Relaxed structures from a DFT study of Re on W's site at the 1/2⟨111⟩ edge dislocation in W (Im-3m)

They can include metastable forms and reference structures, such as a clean host or a free molecule. Learned potentials proposed many of the starting structures, and made any amorphous part.

The defect in the dipole's cell (ReW608), relaxed in PBEsol with the first 428 atoms held:
609
Lattice="39.8148 0 0 0.4843 31.2347 -2.5757 0 0 7.7272" pbc="T T T"
W 19.298 15.622 -1.289
W 0.711 15.689 -1.291
W 3.355 15.82 -1.294
W 16.659 15.759 -1.286
W 6.01 15.929 -1.294
W 14.012 15.882 -1.284
W 8.679 15.984 -1.291
W 11.351 15.967 -1.287
W 0.592 20.234 -1.29
W 3.272 20.339 -1.292
W 16.762 20.297 -1.286
W 5.967 20.417 -1.292
W 11.377 20.444 -1.288
W 14.076 20.389 -1.286
W 8.672 20.455 -1.29
W 0.388 24.712 -1.285
W 3.152 24.807 -1.289
W 16.925 24.777 -1.291
W 5.909 24.88 -1.291
W 8.663 24.918 -1.29
W 11.415 24.911 -1.289
W 14.168 24.861 -1.289
W 19.92 29.047 -1.291
W 40.011 29.091 -1.287
W 3.028 29.21 -1.289
W 17.08 29.177 -1.29
W 5.849 29.31 -1.29
W 14.257 29.289 -1.29
W 8.653 29.368 -1.291
W 11.45 29.361 -1.29
W 5.374 9.097 -0.057
W 7.901 9.272 -0.063
W 0.574 0.068 -0.001
W 17.627 0.074 -0.002
W 3.426 0.197 -0.001
W 14.772 0.211 -0.003
W 6.273 0.311 -0.003
W 11.928 0.324 0
W 9.102 0.365 -0.002
W 26.237 4.12 -0.001
W 29.012 4.095 0
W 31.789 4.123 0.001
W 23.455 4.192 0
W 34.573 4.195 0
W 20.657 4.295 0.002
W 37.372 4.295 -0.003
W 0.37 4.408 -0.006
W 17.84 4.415 0.005
W 3.21 4.536 -0.01
W 14.991 4.553 0.006
W 6.105 4.687 -0.01
W 12.079 4.715 -0.001
W 9.093 4.819 0
W 23.569 8.638 -0.002
W 26.292 8.576 -0.002
W 29.019 8.553 -0.001
W 31.748 8.574 0.001
W 34.474 8.634 0.002
W 20.855 8.729 0.001
W 37.193 8.722 -0.002
W 18.154 8.838 0.008
W 39.901 8.827 -0.008
W 2.76 8.949 -0.023
W 15.489 8.968 0.026
W 10.375 9.293 0.041
W 37.052 13.234 0.002
W 21.007 13.252 -0.003
W 18.364 13.384 -0.001
W 39.701 13.363 0
W 2.523 13.502 -0.004
W 15.731 13.528 0.002
W 5.157 13.643 -0.005
W 7.801 13.742 -0.004
W 13.098 13.666 0.002
W 10.452 13.753 0
W 18.472 17.949 0.001
W 39.592 17.923 -0.003
W 2.43 18.047 -0.005
W 5.097 18.148 -0.005
W 15.82 18.071 0.002
W 7.779 18.21 -0.003
W 10.468 18.217 0
W 13.151 18.166 0.002
W 2.308 22.552 -0.002
W 5.031 22.632 -0.004
W 15.933 22.578 -0.001
W 7.758 22.681 -0.003
W 10.486 22.687 -0.001
W 13.212 22.651 0
W 18.875 26.91 -0.005
W 39.164 26.873 0.003
W 2.158 26.983 0
W 16.072 27.02 -0.002
W 4.952 27.076 -0.002
W 7.733 27.134 -0.003
W 10.508 27.145 -0.002
W 13.285 27.104 -0.001
W 21.919 31.124 0
W 36.119 31.087 -0.002
W 38.972 31.217 -0.001
W 12.895 9.13 0.063
W 7.845 6.914 1.249
W 25.276 1.925 1.288
W 28.078 1.872 1.288
W 30.875 1.887 1.288
W 22.458 2.027 1.288
W 33.685 1.962 1.288
W 36.509 2.071 1.286
W 19.623 2.152 1.289
W 39.346 2.193 1.285
W 2.385 2.325 1.284
W 16.77 2.29 1.288
W 13.895 2.44 1.286
W 5.261 2.468 1.286
W 8.141 2.579 1.282
W 11.014 2.568 1.288
W 28.098 6.325 1.287
W 30.85 6.332 1.288
W 22.591 6.436 1.289
W 25.346 6.362 1.287
W 33.605 6.383 1.288
W 19.829 6.534 1.292
W 36.365 6.465 1.286
W 17.058 6.646 1.3
W 39.13 6.564 1.281
W 2.091 6.674 1.271
W 4.908 6.789 1.259
W 14.248 6.765 1.31
W 11.331 6.902 1.325
W 25.418 10.831 1.284
W 28.12 10.79 1.286
W 30.826 10.796 1.288
W 33.528 10.847 1.29
W 22.728 10.913 1.284
W 36.219 10.936 1.29
W 20.054 11.022 1.287
W 38.894 11.047 1.287
W 17.401 11.149 1.293
W 1.731 11.175 1.279
W 4.355 11.326 1.27
W 14.775 11.3 1.302
W 6.958 11.479 1.267
W 9.565 11.543 1.288
W 12.173 11.461 1.306
W 38.766 15.598 1.287
W 1.592 15.734 1.284
W 17.539 15.714 1.289
W 14.896 15.844 1.292
W 4.239 15.86 1.281
W 12.24 15.945 1.29
W 6.899 15.955 1.283
W 9.57 15.986 1.287
W 1.483 20.271 1.284
W 17.653 20.261 1.288
W 4.169 20.369 1.283
W 6.868 20.435 1.285
W 12.278 20.431 1.289
W 14.973 20.361 1.29
W 9.574 20.457 1.287
W 1.309 24.746 1.289
W 17.845 24.745 1.283
W 4.072 24.835 1.286
W 15.086 24.836 1.286
W 6.828 24.898 1.285
W 9.58 24.921 1.286
W 12.332 24.899 1.287
W 38.115 29.006 1.289
W 1.141 29.131 1.288
W 18.025 29.135 1.285
W 3.97 29.246 1.286
W 6.786 29.336 1.285
W 12.383 29.343 1.285
W 15.196 29.255 1.286
W 9.586 29.374 1.285
W 3.644 8.994 2.544
W 6.228 9.16 2.504
W 8.746 9.3 2.54
W 18.579 0.028 2.575
W 1.525 0.112 2.575
W 4.377 0.238 2.574
W 15.724 0.166 2.573
W 7.218 0.338 2.571
W 12.874 0.291 2.574
W 10.042 0.362 2.574
W 27.163 4.106 2.575
W 29.937 4.099 2.576
W 32.716 4.143 2.576
W 24.384 4.164 2.575
W 35.505 4.226 2.575
W 21.591 4.258 2.577
W 38.308 4.331 2.572
W 1.313 4.449 2.568
W 18.781 4.373 2.579
W 15.946 4.505 2.583
W 4.167 4.583 2.566
W 7.089 4.737 2.574
W 13.058 4.661 2.581
W 10.076 4.81 2.566
W 24.476 8.614 2.573
W 27.2 8.563 2.574
W 29.928 8.555 2.576
W 32.656 8.59 2.577
W 21.758 8.696 2.575
W 35.381 8.661 2.577
W 19.052 8.8 2.581
W 38.098 8.755 2.572
W 0.982 8.865 2.564
W 16.375 8.921 2.593
W 13.754 9.07 2.625
W 11.222 9.255 2.642
W 21.891 13.211 2.572
W 19.244 13.339 2.574
W 37.936 13.276 2.577
W 0.766 13.408 2.574
W 16.608 13.479 2.577
W 3.401 13.55 2.571
W 13.976 13.623 2.578
W 6.037 13.683 2.571
W 11.336 13.732 2.577
W 8.685 13.758 2.573
W 0.66 17.966 2.572
W 16.705 18.033 2.577
W 3.317 18.084 2.57
W 14.043 18.138 2.578
W 5.99 18.174 2.571
W 8.675 18.219 2.573
W 11.364 18.205 2.576
W 0.498 22.487 2.577
W 16.838 22.548 2.574
W 3.215 22.581 2.572
W 14.12 22.63 2.576
W 5.939 22.653 2.572
W 8.667 22.688 2.573
W 11.395 22.68 2.575
W 40.102 26.911 2.577
W 3.09 27.016 2.574
W 17.005 26.986 2.572
W 5.88 27.1 2.573
W 8.658 27.144 2.573
W 11.433 27.137 2.574
W 14.212 27.08 2.574
W 22.871 31.078 2.576
W 37.07 31.13 2.574
W 20.015 31.216 2.575
W 3.022 6.712 3.841
W 5.87 6.835 3.829
W 5.223 11.382 3.842
W 7.826 11.514 3.846
W 26.212 1.9 3.864
W 29.01 1.869 3.864
W 31.81 1.906 3.864
W 23.399 1.989 3.863
W 34.625 1.996 3.863
W 20.57 2.109 3.864
W 37.454 2.111 3.861
W 0.48 2.236 3.86
W 17.724 2.243 3.864
W 3.342 2.372 3.86
W 14.856 2.39 3.862
W 6.223 2.512 3.862
W 11.973 2.532 3.86
W 9.099 2.584 3.859
W 26.263 6.345 3.862
W 29.015 6.322 3.863
W 31.768 6.345 3.864
W 23.51 6.408 3.863
W 34.524 6.407 3.863
W 20.75 6.499 3.866
W 37.286 6.497 3.86
W 0.238 6.599 3.854
W 17.984 6.607 3.872
W 15.193 6.724 3.884
W 8.96 6.919 3.85
W 12.319 6.864 3.899
W 26.318 10.813 3.861
W 29.022 10.786 3.862
W 31.728 10.808 3.864
W 23.624 10.882 3.859
W 34.427 10.874 3.866
W 20.943 10.983 3.861
W 37.113 10.971 3.865
W 18.283 11.105 3.866
W 39.78 11.088 3.86
W 2.609 11.222 3.852
W 15.648 11.246 3.874
W 13.041 11.413 3.883
W 10.437 11.53 3.874
W 39.646 15.643 3.862
W 18.419 15.668 3.863
W 2.473 15.778 3.858
W 15.778 15.802 3.867
W 5.124 15.897 3.857
W 13.127 15.916 3.867
W 7.788 15.974 3.86
W 10.46 15.981 3.864
W 2.377 20.306 3.859
W 15.868 20.331 3.865
W 5.068 20.395 3.859
W 7.77 20.447 3.861
W 13.178 20.412 3.865
W 10.476 20.453 3.863
W 2.231 24.778 3.863
W 16.005 24.808 3.861
W 4.99 24.859 3.861
W 7.746 24.911 3.861
W 10.498 24.919 3.862
W 13.25 24.882 3.862
W 39.063 29.049 3.864
W 18.971 29.092 3.86
W 2.086 29.171 3.863
W 16.137 29.217 3.861
W 4.91 29.28 3.861
W 13.319 29.319 3.861
W 7.72 29.356 3.861
W 10.518 29.371 3.861
W 16.676 0.12 5.149
W 5.325 0.277 5.149
W 13.822 0.253 5.149
W 8.161 0.356 5.148
W 36.438 4.259 5.149
W 39.246 4.369 5.146
W 2.259 4.491 5.142
W 5.133 4.634 5.141
W 11.078 4.768 5.137
W 25.384 8.593 5.149
W 39.001 8.79 5.146
W 1.873 8.905 5.135
W 4.513 9.043 5.108
W 7.064 9.223 5.073
W 20.125 13.295 5.148
W 1.645 13.455 5.149
W 4.278 13.598 5.146
W 6.918 13.717 5.147
W 1.544 18.008 5.147
W 4.206 18.118 5.146
W 6.884 18.195 5.147
W 17.742 22.515 5.148
W 4.122 22.608 5.147
W 6.848 22.669 5.148
W 17.939 26.949 5.147
W 6.806 27.119 5.148
W 9.583 27.148 5.149
W 15.141 27.052 5.149
W 39.438 0.025 5.15
W 2.475 0.155 5.151
W 10.984 0.347 5.151
W 25.311 4.14 5.151
W 28.088 4.098 5.151
W 30.863 4.108 5.152
W 22.524 4.224 5.152
W 33.644 4.167 5.151
W 19.72 4.334 5.154
W 16.896 4.459 5.158
W 14.028 4.606 5.156
W 8.095 4.783 5.159
W 28.11 8.556 5.15
W 30.838 8.562 5.152
W 33.565 8.611 5.153
W 22.663 8.666 5.15
W 36.287 8.69 5.151
W 19.952 8.763 5.154
W 17.263 8.878 5.163
W 14.616 9.017 5.187
W 12.057 9.2 5.225
W 9.556 9.3 5.156
W 36.167 13.195 5.154
W 38.819 13.319 5.152
W 17.486 13.431 5.151
W 14.854 13.577 5.154
W 12.218 13.703 5.154
W 9.568 13.762 5.15
W 17.589 17.992 5.153
W 14.932 18.106 5.154
W 9.572 18.221 5.15
W 12.259 18.189 5.153
W 1.403 22.52 5.151
W 15.027 22.606 5.151
W 9.577 22.69 5.15
W 12.304 22.668 5.151
W 1.223 26.947 5.152
W 4.022 27.047 5.15
W 12.358 27.123 5.15
W 35.168 31.045 5.15
W 20.968 31.17 5.151
W 38.021 31.173 5.15
W 27.145 1.883 6.44
W 29.943 1.875 6.44
W 32.746 1.932 6.439
W 24.338 1.955 6.439
W 35.567 2.032 6.438
W 21.515 2.067 6.44
W 18.675 2.197 6.44
W 38.399 2.151 6.436
W 1.431 2.28 6.436
W 15.814 2.339 6.439
W 4.301 2.42 6.437
W 12.933 2.49 6.436
W 7.182 2.55 6.436
W 10.057 2.582 6.439
W 27.181 6.332 6.438
W 29.933 6.325 6.439
W 24.428 6.383 6.439
W 32.686 6.362 6.44
W 35.444 6.435 6.438
W 21.671 6.467 6.441
W 38.208 6.53 6.435
W 1.163 6.636 6.426
W 18.907 6.569 6.446
W 3.961 6.749 6.413
W 6.849 6.882 6.393
W 27.219 10.799 6.437
W 29.924 10.788 6.439
W 32.629 10.825 6.441
W 21.835 10.947 6.436
W 24.52 10.855 6.435
W 35.324 10.903 6.442
W 38.005 11.008 6.439
W 0.849 11.131 6.433
W 19.167 11.063 6.44
W 16.523 11.196 6.447
W 3.483 11.273 6.424
W 6.089 11.435 6.417
W 8.694 11.537 6.429
W 16.128 6.685 6.456
W 13.293 6.811 6.466
W 10.273 6.922 6.451
W 13.906 11.357 6.457
W 11.304 11.501 6.455
W 27.29 19.742 -1.306
W 29.898 19.71 -1.278
W 32.504 19.813 -1.265
W 24.692 19.892 -1.307
W 22.074 20.049 -1.298
W 35.112 19.972 -1.275
W 37.746 20.112 -1.284
W 19.43 20.181 -1.29
W 28.32 24.291 -1.29
W 25.301 24.433 -1.316
W 34.638 24.494 -1.265
W 22.467 24.559 -1.306
W 37.433 24.605 -1.277
W 19.689 24.674 -1.296
W 28.54 28.654 -1.289
W 31.411 28.689 -1.287
W 25.665 28.751 -1.286
W 34.294 28.823 -1.288
W 22.781 28.905 -1.289
W 37.164 28.963 -1.286
W 31.764 24.363 -1.248
W 26.554 22.054 -0.073
W 29.024 13.023 -0.001
W 31.712 13.048 0.002
W 23.664 13.137 -0.004
W 26.338 13.055 -0.004
W 34.39 13.124 0.003
W 26.38 17.543 -0.002
W 29.028 17.484 -0.001
W 31.677 17.529 0.001
W 34.317 17.647 0.003
W 23.743 17.668 -0.004
W 21.111 17.814 -0.002
W 36.95 17.788 0.001
Re 29.036 21.902 -0.005
W 23.984 22.229 -0.037
W 34.076 22.203 0.041
W 36.72 22.337 0.014
W 21.335 22.367 -0.013
W 18.645 22.481 -0.004
W 39.41 22.451 0.004
W 30.5 26.447 -0.011
W 27.523 26.462 0.013
W 24.567 26.639 -0.007
W 33.465 26.61 0.009
W 21.7 26.785 -0.008
W 36.337 26.751 0.008
W 27.612 30.894 -0.001
W 30.434 30.884 0.002
W 24.774 30.99 0
W 33.268 30.965 0.001
W 31.512 22.032 0.074
W 25.469 15.327 1.282
W 28.136 15.262 1.285
W 30.808 15.27 1.289
W 33.472 15.347 1.292
W 22.818 15.443 1.283
W 36.123 15.465 1.291
W 20.178 15.576 1.286
W 28.162 19.719 1.274
W 30.771 19.73 1.303
W 25.557 19.834 1.264
W 33.37 19.867 1.306
W 22.949 19.999 1.275
W 35.986 20.021 1.298
W 20.314 20.139 1.283
W 38.63 20.154 1.289
W 29.657 24.291 1.289
W 26.263 24.38 1.253
W 32.73 24.41 1.32
W 23.402 24.52 1.267
W 35.574 24.531 1.307
W 20.611 24.637 1.277
W 38.357 24.642 1.296
W 26.625 28.707 1.289
W 29.496 28.652 1.291
W 32.371 28.728 1.287
W 23.74 28.854 1.287
W 35.254 28.871 1.289
W 20.871 29.001 1.286
W 27.375 21.991 2.501
W 24.844 22.174 2.525
W 27.232 13.038 2.572
W 29.921 13.025 2.576
W 24.554 13.107 2.571
W 32.606 13.069 2.578
W 35.279 13.159 2.579
W 27.258 17.508 2.574
W 29.91 17.489 2.575
W 24.62 17.622 2.571
W 32.559 17.562 2.577
W 35.194 17.694 2.578
W 21.989 17.766 2.573
W 37.83 17.834 2.575
W 19.353 17.905 2.576
W 29.846 21.935 2.612
W 32.362 22.086 2.642
W 34.95 22.249 2.605
W 22.222 22.323 2.557
W 19.545 22.444 2.569
W 37.613 22.377 2.585
W 28.524 26.418 2.582
W 31.505 26.501 2.574
W 25.538 26.582 2.571
W 22.65 26.739 2.567
W 34.43 26.66 2.583
W 37.283 26.793 2.582
W 19.814 26.871 2.57
W 28.553 30.878 2.576
W 31.376 30.902 2.578
W 25.722 30.951 2.575
W 34.218 31.003 2.575
W 26.426 19.785 3.84
W 23.822 19.945 3.848
W 27.261 24.333 3.828
W 24.346 24.479 3.842
W 21.538 24.598 3.849
W 26.357 15.3 3.859
W 29.026 15.254 3.863
W 31.697 15.291 3.866
W 23.701 15.401 3.858
W 34.357 15.384 3.867
W 21.058 15.531 3.86
W 37.004 15.509 3.865
W 29.03 19.699 3.862
W 31.635 19.768 3.886
W 34.239 19.919 3.88
W 21.195 20.095 3.857
W 36.864 20.068 3.87
W 18.543 20.222 3.863
W 39.517 20.195 3.863
W 30.76 24.321 3.899
W 33.69 24.454 3.888
W 36.506 24.568 3.879
W 18.767 24.71 3.858
W 39.281 24.678 3.868
W 27.584 28.669 3.862
W 30.452 28.658 3.868
W 24.702 28.802 3.864
W 33.333 28.774 3.863
W 36.21 28.918 3.865
W 21.825 28.954 3.862
W 28.128 13.028 5.149
W 25.445 13.078 5.147
W 22.777 13.173 5.147
W 25.499 17.579 5.149
W 22.866 17.718 5.148
W 38.71 17.879 5.15
W 28.222 21.943 5.109
W 25.704 22.114 5.089
W 23.108 22.277 5.125
W 20.442 22.406 5.142
W 23.604 26.691 5.144
W 20.755 26.829 5.145
W 26.668 30.918 5.15
W 30.817 13.033 5.153
W 33.499 13.096 5.154
W 28.145 17.493 5.151
W 30.797 17.499 5.151
W 33.439 17.602 5.154
W 36.072 17.741 5.153
W 20.233 17.86 5.151
W 30.691 21.975 5.222
W 33.218 22.148 5.206
W 35.834 22.294 5.172
W 38.51 22.415 5.158
W 29.502 26.41 5.15
W 26.522 26.522 5.153
W 32.492 26.556 5.158
W 35.386 26.707 5.16
W 38.225 26.834 5.156
W 29.493 30.875 5.152
W 32.321 30.93 5.153
W 23.824 31.032 5.152
W 27.245 15.277 6.436
W 29.917 15.259 6.44
W 32.586 15.314 6.443
W 24.584 15.363 6.433
W 35.24 15.424 6.443
W 21.937 15.486 6.435
W 37.885 15.553 6.44
